Calculated properties

Y3ONS2 (C2/m, No. 12), N vacancy, under the most favorable growth conditions for the defect by r2SCAN with HSE06 band edges (remark: further charges may be stable) → formation energy at the VBM for charge state +3 -4.40 eV, formation energy at the VBM for charge state +2 -3.23 eV, formation energy at the VBM for charge state +1 -1.21 eV